Computed values

According to PBE0-D3(BJ)//ωB97X-D3(BJ), the gas-phase bond fission of BOF yielding BO + F (remark: not checked against measurements) has a bond dissociation energy (BDE) at 0 K of 6.80 eV.
According to HSE06 ΔSCF on r2SCAN geometries, the vacancy–aluminum complex (VIn–AlGa) in InGaZnO₄ (P2/m, monoclinic) (Ga and Zn ordered in rows, charge -3, on the In site with 6 O at 2.15 to 2.21 Å, atom: O with 1 Al at 1.78 Å and 2 In at 2.12 Å, 1.8 Å from the defect) (remark: such values missed their lab check) has an O 1s core-level shift relative to the same site in the perfect crystal of -1.71 eV and an O 1s binding energy minus its site-averaged value in the defect-free lattice of -1.81 eV.